DFT results

[r²SCAN] tetragonal Sc2PtIn (P4/mmm, no. 123): spectral width of the indefinite-permittivity range = 0.00 eV, average interband contribution to Im(ε) in the 800–2500 nm range = 27
[r²SCAN] orthorhombic Mg2Pd3Si (Cmmm, no. 65): spectral width of the indefinite-permittivity range = 0.00 eV, average interband contribution to Im(ε) in the 800–2500 nm range = 25
[r²SCAN] BaCaMg (P4/nmm): spectral width of the indefinite-permittivity range = 0.00 eV, average interband contribution to Im(ε) in the 800–2500 nm range = 30
[r²SCAN] tetragonal Ti2RhPd (P4/mmm, no. 123): spectral width of the indefinite-permittivity range = 0.00 eV, average interband contribution to Im(ε) in the 800–2500 nm range = 50
[r²SCAN] Ba2Au2In3 (C2/m): spectral width of the indefinite-permittivity range = 0.00 eV, average interband contribution to Im(ε) in the 800–2500 nm range = 40
[r²SCAN] monoclinic Hf2Zr2Pd (C2/m, no. 12): spectral width of the indefinite-permittivity range = 0.00 eV, average interband contribution to Im(ε) in the 800–2500 nm range = 50
[r²SCAN] hexagonal La3PdPt2Pb3 (P-62m, no. 189): spectral width of the indefinite-permittivity range = 0.00 eV, average interband contribution to Im(ε) in the 800–2500 nm range = 36
[r²SCAN] tetragonal YAg4 (I4/m, no. 87): spectral width of the indefinite-permittivity range = 0.00 eV, average interband contribution to Im(ε) in the 800–2500 nm range = 27
[r²SCAN] orthorhombic ScAg3 (Pmmn, no. 59): spectral width of the indefinite-permittivity range = 0.00 eV, average interband contribution to Im(ε) in the 800–2500 nm range = 29
[r²SCAN] orthorhombic YCuAg2 (Cmcm, no. 63): spectral width of the indefinite-permittivity range = 0.00 eV, average interband contribution to Im(ε) in the 800–2500 nm range = 32
[r²SCAN] orthorhombic Mg2Ni2Ge (Immm, no. 71): spectral width of the indefinite-permittivity range = 0.00 eV, average interband contribution to Im(ε) in the 800–2500 nm range = 30
[r²SCAN] monoclinic Sr2Rh2Al3 (C2/m, no. 12): spectral width of the indefinite-permittivity range = 0.00 eV, average interband contribution to Im(ε) in the 800–2500 nm range = 35
[r²SCAN] Y6GaS4 (Cmcm): spectral width of the indefinite-permittivity range = 0.00 eV, average interband contribution to Im(ε) in the 800–2500 nm range = 30
[r2SCAN+rVV10] Ba5Te4I (Immm): spectral width of the indefinite-permittivity range = 0.00 eV, average interband contribution to Im(ε) in the 800–2500 nm range = 0.18
[r²SCAN] monoclinic Y3Cu2Zn4 (C2/m, no. 12): spectral width of the indefinite-permittivity range = 0.00 eV, average interband contribution to Im(ε) in the 800–2500 nm range = 34
[r²SCAN] rhombohedral ScCuAu4Zn2 (R-3m, no. 166): spectral width of the indefinite-permittivity range = 0.00 eV, average interband contribution to Im(ε) in the 800–2500 nm range = 50